Formula & Symmetry & Case & Theory & Remark & Defect formation enthalpy ΔH$_{f}$ [eV] \\
\hline
cubic Cs$_{2}$IrF$_{6}$ & #225 & neutral Vac$_{Ir}$ defect, 36-atom supercell, elemental reference states & r2SCAN+D3(BJ) & doubtful: it includes the strain energy of another functional's geometry & 8.38 \\
tetragonal HfTi$_{4}$N$_{4}$ & #87 & neutral Vac$_{Ti}$ defect, 36-atom supercell, elemental reference states & WC & doubtful: it includes the strain energy of another functional's geometry & 3.88 \\
tetragonal NbPt$_{12}$Al$_{3}$ & #123 & neutral Vac$_{Pt}$ defect (site 4 of 5), 32-atom supercell, elemental reference states & GGA-PBEsol & - & 1.85 \\
trigonal Sr$_{6}$IrPt & #163 & neutral Vac$_{Sr}$ defect, 32-atom supercell, elemental reference states & DFT-LDA & doubtful: it includes the strain energy of another functional's geometry & 2.93 \\
rhombohedral ordered GaP$_{0.875}$As$_{0.125}$ & #146 & neutral As$_{Ga}$ defect (site 3 of 4), 32-atom supercell, elemental reference states & DFT-LDA & doubtful: it includes the strain energy of another functional's geometry & 1.32 \\
orthorhombic VCr$_{3}$ & #63 & neutral C$_{i}$ defect, supercell size: 32 atoms, chemical potential limit: V-rich & MS-B86bl & doubtful: it includes the strain energy of another functional's geometry & 0.99 \\
ScAgTe2 & R3m & neutral Ag vacancy, 28-atom cell, from the pure elements & r2SCAN+rVV10 & - & 0.33 \\
rhombohedral KBiSSe & #160 & neutral Se$_{i}$ defect, 28-atom supercell, elemental reference states & GGA-PBEsol & - & 1.45 \\
trigonal BaOsBiO$_{6}$ & #149 & neutral F$_{i}$ defect, 27-atom supercell, elemental reference states & GGA-PBEsol & - & -2.76 \\
trigonal RuIrPd & #156 & neutral Vac$_{Ir}$ defect (site 1 of 2), 54-atom supercell, elemental reference states & GGA-PBEsol & - & 2.40 \\
monoclinic In$_{7}$AlAs$_{5}$Sb$_{3}$ & #6 & neutral In$_{i}$ defect, 32-atom supercell, elemental reference states & r²SCAN & doubtful & 2.58 \\
cubic NaAu$_{3}$HfTe$_{4}$ & #215 & neutral Vac$_{Hf}$ defect, 36-atom supercell, elemental reference states & DFT-LDA & doubtful: it includes the strain energy of another functional's geometry & 4.61 \\